Simulation summary

According to hybrid DFT (HSE06), a Tc-on-Hf substitution in baddeleyite-type hafnium oxide (charge -1, spin 1, about C1 symmetry, nucleus: O with 1 Tc at 2.00 Å and 2 Hf at 2.04 to 2.07 Å, 2.0 Å from the atom with the most spin) has an isotropic hyperfine parameter a for ¹⁷O of -1.20 MHz, an anisotropic ¹⁷O hyperfine coupling constant b (A∥ = a + 2b) of -3.35 MHz, a ¹⁷O C$_{Q}$ of -2.34 MHz, a quadrupolar asymmetry parameter η$_{Q}$ of 0.66, a site spin magnetisation (Voronoi-cell integration) of 0.064 electrons and a p-orbital spin population in the atom's PAW sphere of 0.028 electrons.
According to r2SCAN with half a core hole, an O atom (neighbours Ga at 1.83 Å (which has 4 O), Ga at 1.95 Å (5 O), Ga at 2.00 Å (4 O), In at 2.62 Å (6 O)) in amorphous In-Ga oxide (In:Ga = 1:5) (defect-free, quenched sample 5, 1 eV broadening, energy scale calibrated to ZnO's measured peak) (remark: such values missed their lab check; a learned potential made the glass) has a X-ray absorption onset E$_{onset}$ at the O K edge (0.25 Mb criterion) of 532.55 eV, a centroid energy of the O K-edge absorption spectrum between 528 and 548 eV of 539.30 eV, a location of the 1st of 3 maxima in the O K-edge absorption cross-section of 535.3 eV, an E$_{peak}$ (O K-edge XAS, 2nd of 3 peaks) of 541.0 eV and an oxygen K-edge NEXAFS peak position (3rd peak out of 3) of 542.9 eV.
At the rev-vdW-DF2 level, the elementary reaction Al(CH$_{3}$)$_{2}$ClF(ads) + ZrF$_{3}$(ads) → Zr(CH$_{3}$)F$_{3}$(ads) + Al(CH$_{3}$)ClF(ads) on the Al-terminated (110) surface of ZrAl$_{3}$ (D0_23) (remark: this method puts whole depositions too far uphill) shows a ΔE$_{r}$ (each adsorbed species calculated separately) of -0.79 eV.
According to DFT (r2SCAN), an O atom (bonded to 2 Ga and 1 Zn; 2.73 Å from the defect) at an O vacancy (charge +2; the missing O was bonded to 2 Ga and 1 Zn; nearest metals Ga at 2.3 Å, Ga at 2.5 Å, Ga at 2.6 Å, Zn at 3.1 Å and Ga at 3.4 Å) in amorphous GaZnO_x (Ga/Zn = 2/1) (remark: such values missed their lab check; a learned potential made the glass) has a ¹⁷O C_Q of 5.99 MHz and a η$_{Q}$ of 0.55.
According to r2SCAN+rVV10, Pd_2/TiO$_{2}$(110) (rutile, clean surface) (most favorable lying-down configuration) (remark: depends on the slab's thickness) has a shortest Pd-Pd distance in the cluster of 2.62 Å, a shortest distance to a surface O atom of 2.05 Å, a net Bader charge of the cluster of 0.36 e, a Hirshfeld net spin population N↑ − N↓ of the cluster of 0.0 Bohr magnetons and a cluster–support adhesion energy, E$_{adh}$ (gas-phase cluster fixed in the adsorbed geometry as reference, positive for binding) of 3.28 eV.
According to TASK on r2SCAN geometries, GaP (F-43m) with Sn on 6.25% of the Ga sites (1.5×10²¹ cm⁻³) (periodic array of neutral dopants, at the undoped r2SCAN lattice, no spin-orbit coupling) (remark: not checked against measurements) has a spectral weight of the unfolded band at the Fermi surface of 72 %, a Sn band character at E$_{F}$ of 16 % and a wavefunction weight of the undoped band on the replaced atom at k$_{F}$ of 3.7 %.
At the r2SCAN+rVV10 level, the band of the Si-N stretch of NH2 bonded to Si (4 modes per cell) at the reacting site before the step N-H* + HfCl4 → N-HfCl3* + HCl on Si(100)-2×1 saturated with one NH$_{2}$ and one H per dimer (NH$_{2}$ groups aligned on one side of the row) (1.2 nm² supercell) shows an intensity-weighted ⟨ν̃_harm⟩ of 817 cm^-1 and a harmonic vibrational frequency upon H-to-D isotopic substitution of 776 cm^-1.
At the DFT (r2SCAN) level, Si$_{3}$N$_{4}$ (P31c, trigonal) (α-Si$_{3}$N$_{4}$-type, shear plane (11$\bar{2}$0), shear direction [0001], stress-free in all other components) (remark: the indices depend on the axes' setting, which may be turned 180° about c from the usual one) shows an E$_{strain}$ at shear strain γ = 1.4% of 0.9 meV/atom, an E$_{strain}$ at shear strain γ = 3.5% of 5.5 meV/atom, an E$_{strain}$ at shear strain γ = 7% of 21.9 meV/atom, an E$_{strain}$ at shear strain γ = 10.5% of 49.4 meV/atom, an E$_{strain}$ at shear strain γ = 14% of 87.7 meV/atom and an E$_{strain}$ at shear strain γ = 17.5% of 136.6 meV/atom.
According to DFT (r2SCAN), antipolar orthorhombic (Pbca) Hf$_{0.5}$Zr$_{0.5}$O$_{2}$ doped with 3.12 cat.% Be, charge-compensated by oxygen vacancies on 1.56% of the O sites (0% biaxial strain relative to the polar phase's (001) plane, lowest-energy orientation for this phase, one Zr$_{16}$Hf$_{15}$BeO$_{63}$ SQS cell) (remark: not checked against measurements) has a relative energy (polar Pca2_1 film = 0) of -1.1 meV per formula unit.
At the RPBE on r2SCAN geometries level, substitutional vanadium in Os (P6$_{3}$/mmc, hexagonal) (remark: not checked against measurements) shows a solution energy of V relative to bulk V of -0.83 eV.
According to HISS, Hf on Si's site near the interface of monoclinic HfO2(001) on amorphous SiO2 (distance to interface 2 = 0.9 Å, in a-SiO$_{2}$, O coordination number 4) (remark: one site in one model; one charge is only metastable; the same calculation in HSE06 missed its lab check) has an E(-1/-2) − E$_{v}$, m-HfO$_{2}$ of 7.04 eV.
At the ωB97M-V/SMD//B3LYP-D4 with no outer waters level, the aqueous species Rh(NH$_{3}$)$_{4}$(H$_{2}$O)$_{2}$³⁺ (octahedral, S = 0) shows an intrinsic atomic orbital partial charge on rhodium of 1.24 e, an IAO fragment charge averaged over the NH3 ligands of 0.34 e, an average H2O ligand charge (IAO) of 0.20 e and a highest IAO charge on any H atom of 0.447 e.
According to DD-PBE0 on HSE06 geometries, Al on Ge's site in alpha-quartz GeO2 (P3121) (charge 0, spin 1/2, about C1 symmetry, nucleus: Ge with 4 O at 1.72 to 1.82 Å, 1.82 Å from the atom with the most spin) (remark: HSE06, which gave the structure, may spread the hole too far; the isotropic part lacks core polarization) has a ⁷³Ge Fermi contact hyperfine interaction of 15.0 MHz and a ⁷³Ge dipolar hyperfine constant T (A∥ = a$_{iso}$ + 2T) of 0.44 MHz.
According to DD-RSH-CAM, a sodium-for-yttrium substitution (Na$_\text{Y}$) in YAG (Al$_{5}$Y$_{3}$O$_{12}$) has a nearest-neighbour Na–O distance, charge state +1 of 2.32 Å and a Na off-site displacement, q = +1 of 0.18 Å.
According to RPBE ΔSCF on r2SCAN+rVV10 geometries, a Cl atom (bonded to Si, and to Mo of the surface; one of 2 alike) of intact adsorbed SiMeCl3 on Mo(110) (clean surface) (areal coverage of 0.89 per square nanometer) (remark: its lab check passed, but had no case like this; at best metastable, as a reacted form is lower) has a Cl 2p3/2 BE (vs. E$_{F}$, one-point calibration to experiment) of 200.57 eV.
At the HISS level, a Ge dangling bond (backed by three Ge) with B in place of the Ge near the interface of GeO2 on Ge(001) (0.8 Å into the Ge from interface 1) (remark: one site in one model; shallow levels aren't counted) shows a stable charge state at the Ge VBM of 0.00 e and a defect charge state with the Fermi level at the Ge conduction band edge of -1 e.
According to rev-vdW-DF2, the surface reaction PtF$_{6}$* + Si* ⟶ PtF$_{5}$* + SiF* on the Pt(111) slab (remark: the saddle is only one stage's, and another may be higher; DFT didn't follow the whole path) has a TS Pt···F distance (bond cleavage) of 1.97 Å, a r(F···Si) of the newly forming bond in the transition structure of 2.59 Å, a ν‡ (magnitude of the imaginary frequency, fixed slab) of 67 cm^-1, a net QTAIM charge on the adsorbate in the transition state of -0.03 e and a zero-point energy contribution to the forward activation barrier of -0.02 eV.
At the HSE06 on r2SCAN geometries level, a Ga atom (bonded to 4 O; 3.05 Å from the defect) at interstitial H (charge +1; as a hydroxyl; nearest metals In at 2.7 Å, In at 2.8 Å, Zn at 2.8 Å, Zn at 2.8 Å and Ga at 3.1 Å) in amorphous In-Ga-Zn oxide (In:Ga:Zn = 2:1:3) (remark: such values missed their lab check; a learned potential made the glass; includes a lasting rearrangement of the glass; the sign means little, as η is near 1) shows a ⁷¹Ga quadrupolar coupling constant C_Q of 13.2 MHz.
According to hybrid DFT (HSE06), a lithium-for-aluminum substitution (Li$_\text{Al}$) in Al$_{2}$MgO$_{4}$ spinel has a most positive stable charge of 1 e and a lowest charge state that is stable of -2 e.
According to RPBE//rev-vdW-DF2, the reaction C6H6* → cyclo[CCHCHCHCHCH]* + H* on Ru/Si-terminated CsCl-type RuSi(110) precovered with 14.4 Si per nm² (0.97 nm² cell) (remark: the surface itself rearranges) has a transition-state energy relative to the separately adsorbed products of 1.59 eV.
According to PBEsol on r2SCAN geometries, a rhodium-for-zirconium substitution (Rh$_\text{Zr}$) in zirconium nitride (ZrN) (Fm$\bar{3}$m, cubic) (Δμ$_{i}$ ≤ 0 and vacancy E$_{f}$ ≥ 0 as the only bounds on the rich limits, no limits from other compounds) (remark: not checked against measurements) has a solution energy of Rh under Zr-rich conditions, relative to bulk Rh of 4.38 eV and a solution energy of Rh under N-rich conditions, relative to bulk Rh of 1.41 eV.
According to r2SCAN+rVV10, the reaction Ga(CH3)2* → GaCH3* + CH3* (decomposition of an adsorbed fragment; the group's CH3 moves to a surface In atom that is bonded to its site, and its Ga atom bonds to a surface P atom that is two bonds from its site) at two bonded surface atoms (In-CH3 and P-Ga(CH3)2) on otherwise clean InP(110) (1.47 nm² cell) has a d(C–In) at the TS (bond formed) of 2.33 Å, a d(Ga–P) at the TS (bond formed) of 2.48 Å, a R(Ga-C) in the transition-state geometry, bond broken of 2.45 Å and a lower limit of the transition-state imaginary frequency of 140 cm^-1.
At the PBEsol on r2SCAN+rVV10 geometries level, a zero-bias MIM junction of FE Hf$_{0.5}$Zr$_{0.5}$O$_{2}$(001) (Pca2_1) with Mo(110) on both sides (film of 8 cation layers, cation-ordered alloy, lattice-matched bcc Mo, sharp interfaces and one domain, cubic fluorite as the P = 0 reference, first metal plane of the top electrode made of Al) (remark: not checked against measurements; an electrode reconstructed) shows a difference in average electron barrier height of the two interfaces (polarization up minus down) of -0.31 eV and an energy per unit area for upward polarization relative to downward of 0.41 J m⁻².
At the G0W0@ωB97X-D3(BJ)//ωB97X-D3(BJ) level, gaseous NH (name: imidogen) (remark: not checked against measurements) shows a binding energy of occupied level 1 counted down from the HOMO, degenerate levels counted once of 13.5 eV, a binding energy of occupied level 2 counted down from the HOMO, degenerate levels counted once of 13.7 eV, a binding energy of occupied level 3 counted down from the HOMO, degenerate levels counted once of 15.4 eV, a binding energy of occupied level 4 counted down from the HOMO, degenerate levels counted once of 24.5 eV and a binding energy of occupied level 5 counted down from the HOMO, degenerate levels counted once of 28.1 eV.
At the r2SCAN with semicore states level, a Ga atom (bonded to 4 O at 1.82 to 1.88 Å) in amorphous InGaO_x (In/Ga = 1/2) (sample 4, generated by quenching, no defect introduced) (remark: such values missed their lab check; a learned potential made the glass) shows a ⁷¹Ga quadrupolar coupling constant C_Q of 8.5 MHz.
According to transition-state theory on RPBE//r2SCAN+rVV10, the etch step *Al + *OH + HF(g) → *Al-F + H2O(g) (HF turning OH into H2O; once the site has reacted with 1 HF) on clean alpha-Al$_{2}$O$_{3}$ (1$\bar{1}$02) (1.22 nm² supercell) (remark: not checked against measurements; a lower path may exist; the products lie above the transition state) has a log10 of the forward rate per vacant site (s⁻¹) from the gas at a reactant partial pressure of 1 Torr and 600 °C of 2.6, a log10 k (k in s⁻¹, reaction from the adsorbed state, 25 °C) of -0.4, a log10 k (k in s⁻¹, reaction from the adsorbed state, 250 °C) of 5.5 and a log10 k (k in s⁻¹, reaction from the adsorbed state, 600 °C) of 8.7.
According to r2SCAN+rVV10, the reaction Zn-O-H* + SiCl4 → Zn-O-SiCl3* + HCl (next cycle's ligand exchange; following O-H* + ZnMe2 → O-ZnMe* + CH4 and then O-ZnMe* + H2O → O-Zn(OH)* + CH4; the grafted Zn is bonded to one O and one OH of the surface) on (101) face of α-cristobalite (SiO$_{2}$) bearing 4.9 single silanols (≡Si–OH) per square nanometre (1.63 nm² surface cell) (remark: not checked against measurements) has a binding energy of the reactant to the surface (negative if bound) of -0.47 eV and a reaction energy from separated reactants to separated products at the most favorable site found of -0.71 eV.
At the ωB97X-D3(BJ) level, the reactant complex of the gas-phase silylation ReCl5 + SiHCl3 → Re(SiCl3)Cl4 + HCl (triplet) shows a S$_{rel}$ (298 K, 1 bar, separated reactants as zero) of -138.1 J/(mol K), a Hirshfeld charge of the first reactant fragment of 0.04 e and a sum of atomic spin populations over the first reactant of 2.00.
According to DFT (r2SCAN), a defect pair of a magnesium-for-aluminum substitution and interstitial hydrogen (Mg$_\text{Al}$–H$_\text{i}$) in rhombohedral perovskite AlLaO$_{3}$ (ground-state configuration in each charge state) (remark: rough, as the host's stress is far from linear; not checked against measurements) has a P$_{min}$ (q = 0), lowest principal value of the elastic dipole tensor P$_{ij}$ (P > 0 for expansion) of 6.2 eV, a second-largest principal component of the elastic dipole tensor for charge state 0 (positive if the defect expands the lattice) of 12.6 eV and a largest principal value of the elastic dipole tensor in charge state 0 (positive for lattice expansion) of 18.2 eV.
According to RPBE//rev-vdW-DF2, the reaction Ru(hfac)2(CO)2* → Ru(hfac)(CO)2* + hfac* on Ru(0001) precovered with 0.6 hfac per nm² (1.59 nm² cell, hfac: hexafluoroacetylacetonate) (remark: any barrier to entering the layer is left out; DFT didn't follow the whole path) has an E$_{TS}$ relative to the gas-phase reactant of 1.66 eV.
According to RPBE on rescaled PBEsol geometries, the Cu solute atom at the (111) surface of Ir (Fm$\bar{3}$m, cubic) (unreconstructed stepped (332) surface with 12.5 Å wide terraces separated by close-packed, {111}-microfaceted B steps, one Cu every 8.1 Å along the step direction) (remark: the same calculation in r2SCAN+rVV10 missed its lab check) has a terrace-to-step segregation energy (lowest-energy site on each, positive for enrichment at steps) of 0.42 eV, a change in step formation energy per unit length when Cu moves from a terrace site to a step site of -51 meV/Å, a log10 enrichment factor of the preferred step site over the preferred terrace site from dilute-limit Boltzmann statistics at 25 °C of 7.1, a log10 enrichment factor of the preferred step site over the preferred terrace site from dilute-limit Boltzmann statistics at 200 °C of 4.5 and a log10 enrichment factor of the preferred step site over the preferred terrace site from dilute-limit Boltzmann statistics at 400 °C of 3.2.
At the HISS + transition-state theory with r2SCAN prefactors level, hydrogen interstitial (H_i) in a-In-Ga-Zn-O with In:Ga:Zn = 10:1:1 (N = 177 atoms, sample 6) (remark: a learned potential made the glass; the activation energy is too high, to judge by measurements) shows an activation energy for defect diffusion (charge +1, 100–400 °C) of 1.35 eV and a log10 of the diffusion pre-exponential factor D$_{0}$ in cm²/s, charge state +1, 100 to 400 °C of -0.4.